Simulation summary

Crystal & Space group & Functional & Density of states N(E) averaged over approximately E$_{F}$ ± 0.4 eV [states/eV per atom] \\
\hline
TaNbRu & #42 & LDA & 0.882 \\